According to r²SCAN+rVV10//rev-vdW-DF2, the reaction MoCp(CO)2(NO)* → Mo(CO)2(NO)* + (Cp)* on Mo(110) (remark: this method puts whole depositions too far uphill) has a reaction energy with each species adsorbed separately of 0.13 eV. At the r²SCAN+rVV10 level, the reaction [C6H17N2Si]* + RuCpEt(CO)2 → [C6H17N2Si]Ru(C5H5)Et(CO)* + CO (RuCpEt(CO)2 = dicarbonyl(cyclopentadienyl)(ethyl)ruthenium) at a full inhibitor layer of bis(dimethylamino)dimethylsilane (bound by SiMe2(NMe2)2 → SiC6H17N2* + ½ H2; 1.9 per nm²) on bare ruthenium(0001) (cell footprint 1.57 nm²) (remark: not checked against measurements) shows a reaction energy from the separated reactants to the adsorbed products of 1.33 eV and a ΔEr for non-interacting reactants going to non-interacting products of 1.37 eV.